Formula  Symmetry  Case  Method  Remark  Result
gaseous GeHBr3  -  name: tribromogermane  ωB97M-V without VV10//ωB97X-D3(BJ)  -  dipole moment 1.17 D
amorphous ternary oxide containing gallium and zinc in a mole ratio of 5 to 1  -  O atom (bonded to 2 Ga and 1 Zn; 3.87 Å from the defect) at interstitial H (charge -1; as a hydroxyl; nearest metals Ga at 2.3 Å, Zn at 2.8 Å, Ga at 3.0 Å, Ga at 3.1 Å and Ga at 3.1 Å)  LAK on r2SCAN geometries  such values missed their lab check; a learned potential made the glass; metals trap two of the electrons, and in HSE06 such forms are almost never as stable as charge +1  ¹⁷O quadrupole coupling constant (C_Q) 5.41 MHz
NH2⁻ formation from gaseous MoF2(NH2) by electron-induced ion-pair dissociation, leaving MoF2⁺  -  -  ωB97M-V//ωB97X-D3(BJ)  not checked against measurements  thermodynamic energy threshold E_thr at 0 K 11.75 eV
BCl3 on θ = 0.25 ML O (hcp hollows, 2×2) on Ru(0001)  -  coverage 0.99 per nm², reacted: split into BCl2 (on O and Ru) and Cl (on Ru), 1 B-Cl bond opened  rev-vdW-DF2  not checked against measurements; other products may be lower  adsorption energy with surface reaction, referenced to the gas-phase molecule (exothermic negative) -2.58 eV
hafnium oxide (HfO2)  P2_1/c  baddeleyite structure, axes a < b < c, β = 100°, in tension along [010], other stresses relaxed  DFT-r2SCAN  -  strain perpendicular to both the pulling direction and [100] at 1% axial extension -0.4 %; strain perpendicular to both the pulling direction and [100] at 2.5% axial extension -1.0 %; strain perpendicular to both the pulling direction and [100] at 5% axial extension -1.9 %; strain perpendicular to both the pulling direction and [100] at 7.5% axial extension -2.4 %; strain perpendicular to both the pulling direction and [100] at 8.8% axial extension -2.6 %; strain perpendicular to both the pulling direction and [100] at 10% axial extension -2.7 %
zirconium diboride (ZrB2)  P6/mmm  migration of the tungsten interstitial  RPBE on r2SCAN geometries  not checked against measurements; a lower path may be missing  barrier to migration parallel to the (001) plane 2.25 eV; upper-bound activation energy for migration in three dimensions 2.51 eV; activation energy for migration as a true interstitial, with no stop on a host atom's site 2.06 eV
amorphous In-Ga-Zn oxide (In:Ga:Zn = 1:2:1)  -  O atom (neighbours Ga at 1.84 Å (which has 4 O), Ga at 1.86 Å (4 O), Zn at 1.89 Å (4 O); 2.48 Å from the defect) at an O vacancy (charge +2; the missing O was bonded to 3 Ga; nearest metals Ga at 2.5 Å, Ga at 2.7 Å, Ga at 3.3 Å, Zn at 3.3 Å and Zn at 3.4 Å)  LAK ΔSCF on r2SCAN geometries  not checked against measurements; a learned potential made the glass; includes a lasting rearrangement of the glass; without the cell's charged background, about 0.2 eV higher per unit of positive charge  oxygen 1s core-level binding energy minus its mean value in the film without defects 0.74 eV
amorphous SiO2 with 4.1 OH per nm²  -  trimethylaluminium adsorbed on a full inhibitor layer of bis(dimethylamino)dimethylsilane (bound by SiMe2(NMe2)2 + H* → SiC4H12N* + C2H7N; 2.1 per nm²), less one molecule per cell,, 1.45 nm² cell, gas at 10 Pa  transition-state theory on ωB97M-V//r2SCAN+rVV10  not checked against measurements; one patch of a glass that a learned potential made; the reference layer relaxed to a lower form; the slab has a lower form; with estimated vibrations  log₁₀ of the equilibrium fractional surface coverage of the undissociated molecule at 250 °C, reactions excluded -2.4